Computed values

With PBEsol + transition-state theory with r²SCAN vibrations, we obtain for titanium trialuminide (Al3Ti) (I4/mmm, tetragonal) (D0_22 structure, 0.2 at.% excess Ti) (remark: the same calculation in r2SCAN missed its lab check on diffusion in compounds) an in-plane (basal) diffusion activation energy Q of Al at 300 °C (net atomic transport, not tracer) of 2.80 eV, a common logarithm of the basal-plane net-transport diffusivity (not the tracer value) of aluminum in cm²/s at 100 °C of -39.4, a common logarithm of the basal-plane net-transport diffusivity (not the tracer value) of aluminum in cm²/s at 300 °C of -26.2 and a common logarithm of the basal-plane net-transport diffusivity (not the tracer value) of aluminum in cm²/s at 400 °C of -22.5. With r²SCAN + transition-state theory with r²SCAN vibrations, we obtain for Pt2Al3 (P-3m1, trigonal) (Al-rich by 0.2 at.%) (remark: this method missed its lab check on diffusion in compounds; a lower path may exist) an E_a of Al net-transport diffusivity (not tracer) at 300 °C, ∥ c of 1.43 eV, a log10 of the mass-transport (non-tracer) diffusion coefficient of Al along the c axis in cm²/s at 100 °C of -22.1, a log10 of the mass-transport (non-tracer) diffusion coefficient of Al along the c axis in cm²/s at 300 °C of -15.4, a log10 of the mass-transport (non-tracer) diffusion coefficient of Al along the c axis in cm²/s at 400 °C of -13.5, a D_0 of Al for net transport (not tracer), ∥ c of 0.002 cm²/s and an activation volume for net-transport (non-tracer) diffusion of Al along the c axis of -0.55 atomic volumes. Calculations on Ni5Al3 (Cmmm, orthorhombic) (ideal stoichiometry, b axis longer than a axis) with RPBE + transition-state theory with r²SCAN vibrations (remark: the same calculation in r2SCAN missed its lab check on diffusion in compounds; a lower path may exist) yield an Arrhenius activation energy of the b-axis net-transport diffusion coefficient (not the tracer one) of Al at 300 °C of 3.28 eV, a lg D of Al parallel to b at 100 °C, mass-transport diffusivity rather than tracer diffusivity, D in cm² s⁻¹ of -44.0, a lg D of Al parallel to b at 300 °C, mass-transport diffusivity rather than tracer diffusivity, D in cm² s⁻¹ of -28.6 and a lg D of Al parallel to b at 400 °C, mass-transport diffusivity rather than tracer diffusivity, D in cm² s⁻¹ of -24.3. Calculations on Os2Al3 (I4/mmm, tetragonal) (Al-rich by 0.2 at.%) with RPBE + transition-state theory with r²SCAN vibrations (remark: the same calculation in r2SCAN missed its lab check on diffusion in compounds; a lower path may exist; uses lower magnetic states in which it wasn't relaxed) yield an E_a of Al net-transport diffusivity (not tracer) at 300 °C, ∥ c of 3.25 eV, a log10 of the mass-transport (non-tracer) diffusion coefficient of Al along the c axis in cm²/s at 100 °C of -49.2, a log10 of the mass-transport (non-tracer) diffusion coefficient of Al along the c axis in cm²/s at 300 °C of -33.8 and a log10 of the mass-transport (non-tracer) diffusion coefficient of Al along the c axis in cm²/s at 400 °C of -29.6. Calculations on Zr4Al3 (P6/mmm) (stoichiometric crystal) with PBEsol + transition-state theory with r²SCAN vibrations (remark: the same calculation in r2SCAN missed its lab check on diffusion in compounds; leaves out a mechanism that could be faster; a lower path may exist) yield an in-plane (basal) diffusion activation energy Q of Al at 300 °C (net atomic transport, not tracer) of 3.09 eV, a common logarithm of the basal-plane net-transport diffusivity (not the tracer value) of aluminum in cm²/s at 100 °C of -43.1, a common logarithm of the basal-plane net-transport diffusivity (not the tracer value) of aluminum in cm²/s at 300 °C of -28.5 and a common logarithm of the basal-plane net-transport diffusivity (not the tracer value) of aluminum in cm²/s at 400 °C of -24.5. With PBEsol + transition-state theory with r²SCAN vibrations, we obtain for rhodium aluminide (RhAl) (Pm-3m, cubic) (exactly stoichiometric) (remark: the same calculation in r2SCAN missed its lab check on diffusion in compounds; a lower path may exist) an activation energy for net-transport (not tracer) diffusion of Al at 300 °C of 3.07 eV, a log10 D_Al (cm²/s) at 100 °C, net transport, not tracer of -43.8, a log10 D_Al (cm²/s) at 300 °C, net transport, not tracer of -29.4 and a log10 D_Al (cm²/s) at 400 °C, net transport, not tracer of -25.4. Calculations on HfAl (Cmcm, orthorhombic) (exactly stoichiometric) with PBEsol + transition-state theory with r²SCAN vibrations (remark: the same calculation in r2SCAN missed its lab check on diffusion in compounds; a lower path may exist) yield a local Arrhenius slope at 300 °C, as an activation energy, of the net-transport (not tracer) diffusivity of Al in the a direction of 3.29 eV, a log₁₀ of the a-axis Al diffusivity for net mass transport (not the tracer diffusivity) in cm²/s at 100 °C of -44.9, a log₁₀ of the a-axis Al diffusivity for net mass transport (not the tracer diffusivity) in cm²/s at 300 °C of -29.4 and a log₁₀ of the a-axis Al diffusivity for net mass transport (not the tracer diffusivity) in cm²/s at 400 °C of -25.1. With PBEsol + transition-state theory with r²SCAN vibrations, we obtain for AuAl (P21/m) (stoichiometric crystal, cell with β = 92°) (remark: the same calculation in r2SCAN missed its lab check on diffusion in compounds; a lower path may exist) a Arrhenius activation energy at 300 °C of the net-transport (not tracer) diffusivity of Al (across (001)) of 1.87 eV, a log10 of the net-transport (not tracer) diffusivity of Al in cm²/s at 100 °C (across (001)) of -26.0, a log10 of the net-transport (not tracer) diffusivity of Al in cm²/s at 300 °C (across (001)) of -17.2 and a log10 of the net-transport (not tracer) diffusivity of Al in cm²/s at 400 °C (across (001)) of -14.7. With RPBE + transition-state theory with r²SCAN vibrations, we obtain for zirconium trialuminide (Al3Zr) (I4/mmm, tetragonal) (ZrAl3-type (D0_23), 0.2 at.% Zr-rich) (remark: the same calculation in r2SCAN missed its lab check on diffusion in compounds; a lower path may exist) an in-plane (basal) diffusion activation energy Q of Al at 300 °C (net atomic transport, not tracer) of 1.98 eV, a common logarithm of the basal-plane net-transport diffusivity (not the tracer value) of aluminum in cm²/s at 100 °C of -29.4, a common logarithm of the basal-plane net-transport diffusivity (not the tracer value) of aluminum in cm²/s at 300 °C of -20.0 and a common logarithm of the basal-plane net-transport diffusivity (not the tracer value) of aluminum in cm²/s at 400 °C of -17.4. Calculations on Al2Y (Fd-3m, cubic) (Y-rich by 0.2 at.%) with r²SCAN + transition-state theory with r²SCAN vibrations (remark: this method missed its lab check on diffusion in compounds; a lower path may exist) yield an activation energy for net-transport (not tracer) diffusion of Al at 300 °C of 1.98 eV, a log10 D_Al (cm²/s) at 100 °C, net transport, not tracer of -29.2, a log10 D_Al (cm²/s) at 300 °C, net transport, not tracer of -19.8, a log10 D_Al (cm²/s) at 400 °C, net transport, not tracer of -17.2, a pre-exponential factor of the net-transport (not tracer) diffusion coefficient of Al of 0.004 cm²/s and an activation volume for net-transport (non-tracer) diffusion of Al of 0.70 atomic volumes. Calculations on vanadium trialuminide (Al3V) (I4/mmm, tetragonal) (D0_22 structure, 0.2 at.% excess V) with r²SCAN + transition-state theory with r²SCAN vibrations (remark: this method missed its lab check on diffusion in compounds; a lower path may exist) yield an in-plane (basal) diffusion activation energy Q of Al at 300 °C (net atomic transport, not tracer) of 2.41 eV, a common logarithm of the basal-plane net-transport diffusivity (not the tracer value) of aluminum in cm²/s at 100 °C of -34.6, a common logarithm of the basal-plane net-transport diffusivity (not the tracer value) of aluminum in cm²/s at 300 °C of -23.2, a common logarithm of the basal-plane net-transport diffusivity (not the tracer value) of aluminum in cm²/s at 400 °C of -20.1, an in-plane (basal) D_0 for net mass transport of Al, non-tracer of 0.01 cm²/s and a basal-plane activation volume ΔV* of the net-transport diffusion coefficient of Al (not the tracer coefficient) of 0.85 atomic volumes. With RPBE + transition-state theory with r²SCAN vibrations, we obtain for ScAl (Pm-3m) (0.2 at.% excess Al) (remark: the same calculation in r2SCAN missed its lab check on diffusion in compounds; a lower path may exist) an activation energy for net-transport (not tracer) diffusion of Al at 300 °C of 1.24 eV, a log10 D_Al (cm²/s) at 100 °C, net transport, not tracer of -23.5, a log10 D_Al (cm²/s) at 300 °C, net transport, not tracer of -17.6 and a log10 D_Al (cm²/s) at 400 °C, net transport, not tracer of -16.0.